At the HSE06 level, Rb3LiZn2F9 in P-3m1 shows a largest sphere-integrated Zn moment magnitude of 0.13 μ_B and a largest sphere-integrated F moment magnitude of 0.10 μ_B.
According to r²SCAN, Li2Mg3F8 in Cmce has an E_hull of 52 meV/atom, a cohesive energy of 4.76 eV/atom and a ρ of 2.78 g/cm³.
According to r2SCAN+rVV10, Rb2Ag2SiS4 in C2/c has a theoretical bandgap of 2.85 eV.
According to r²SCAN, HfZrCSe in P-3m1 has a CIE L* of 73, a CIELAB a* (+ red, − green) of 3, a CIELAB b* of 10 and a CIELAB chroma of 11.